Computed values

BiZr8 in I4/mmm, #139, (001) facet, 4.2-Å-thick slab / DFT (PBEsol) (remark: doubtful) / average DOS within approximately ±0.2 eV of the Fermi level: 1.040 states/eV per atom